Computed values

Crystal  Space group  Case  Method  Remark  Volume [Å³ per atom]
AuCuHgSnS4  #82  -  PBE0  -  22.8
CrMoCo8  #83  -  r²SCAN  doubtful  11.5
Sr4N2HCl  #166  -  r²SCAN+D3(BJ)-ATM  -  21.1
ZrWSi  #62  -  PET-OMat-S (machine-learned potential)  -  17.0
V3Re5  #123  -  LDA  -  13.7
CoCuPd8  #65  under 6 GPa  SevenNet-0 (machine-learned potential)  -  14.2
Al2PSb  #160  -  PET-MAD-S 1.6 (machine-learned potential)  -  24.8
C14 ZrAl2  P63/mmc  -  vdW-DF-cx  -  17.5
Li5Pt  #123  -  PET-OMAD-S (machine-learned potential)  -  16.1
LiHfRhPb  #216  -  PBEsol  -  16.9
RaCd2Sb2  #164  -  SCAN  -  33.4
CrAu4  #12  -  PBEsol  -  16.5
MgZnIn  #216  -  PBEsol  -  21.3
ZrTiPd  #129  -  HSE06  -  17.9
NaAlAsH  #186  under 3 GPa  HSE06  -  17.4
Sr3PbO4  #38  (100) plane strained biaxially by +4.5%  r²SCAN+rVV10+SOC  -  18.3